## La4PAsSb2 (P2/m)
r2SCAN results
remark: without LO-TO splitting
highest phonon wavenumber at q = 0 (without LO–TO splitting): 205 1/cm

## In2TeS4 (C2/m), -1.5% biaxial strain in the (001) plane
r²SCAN+D3(BJ) results
remark: without LO-TO splitting
highest phonon wavenumber at q = 0 (without LO–TO splitting): 356 1/cm

## ordered Hg0.5Zn0.5S (Pna2_1), +2% biaxial strain in the (001) plane
Stillinger-Weber (force field) results
remark: without LO-TO splitting
highest phonon wavenumber at q = 0 (without LO–TO splitting): 436 1/cm

## AlKO2 (C2)
r2SCAN results
remark: without LO-TO splitting
highest phonon wavenumber at q = 0 (without LO–TO splitting): 850 1/cm

## Heusler AlPd2Zr
HSE12 results
remark: without LO-TO splitting
highest phonon wavenumber at q = 0 (without LO–TO splitting): 243 1/cm

## Ba2InO3Br (P4/nmm), -1% biaxial strain in the (001) plane
r²SCAN+D3(BJ) results
remark: without LO-TO splitting
highest phonon wavenumber at q = 0 (without LO–TO splitting): 577 1/cm

## MoAs2 (C2/m), +1.5% uniaxial strain along [001]
MACE-MPA-0 (machine-learned potential) results
remark: without LO-TO splitting
highest phonon wavenumber at q = 0 (without LO–TO splitting): 252 1/cm

## Ga3Al2P3Sb2 (Imm2), -1% biaxial strain in the (001) plane
PET-OMat-S (machine-learned potential) results
remark: without LO-TO splitting
highest phonon wavenumber at q = 0 (without LO–TO splitting): 408 1/cm

## BiBa4TeSBr (I-4m2)
MACE-MPA-0 (machine-learned potential) results
remark: without LO-TO splitting
highest phonon wavenumber at q = 0 (without LO–TO splitting): 158 1/cm

## ordered Hf0.75Zr0.25S2 (P2/m)
PBEsol results
remark: without LO-TO splitting
highest phonon wavenumber at q = 0 (without LO–TO splitting): 412 1/cm

## Mg2GeSe4 (Fd-3m), at 1.5 GPa
r2SCAN results
remark: without LO-TO splitting
highest phonon wavenumber at q = 0 (without LO–TO splitting): 330 1/cm

## ordered Ca4NBiTe0.5Se0.5 (Amm2)
MACE-MPA-0 (machine-learned potential) results
remark: without LO-TO splitting
highest phonon wavenumber at q = 0 (without LO–TO splitting): 394 1/cm

## Na2CaSiSTe3 (Cm), on the lattice of CaAg2SiSTe3
PBEsol results
remark: without LO-TO splitting
highest phonon wavenumber at q = 0 (without LO–TO splitting): 497 1/cm

## RbMgCuSe2 (Cmme)
MACE-MPA-0 (machine-learned potential) results
remark: without LO-TO splitting
highest phonon wavenumber at q = 0 (without LO–TO splitting): 293 1/cm

## HfPtGa (P63/mmc)
HSE06 results
remark: without LO-TO splitting
highest phonon wavenumber at q = 0 (without LO–TO splitting): 229 1/cm

## Ga4In2PAs5 (Pmm2)
PBEsol results
remark: without LO-TO splitting
highest phonon wavenumber at q = 0 (without LO–TO splitting): 354 1/cm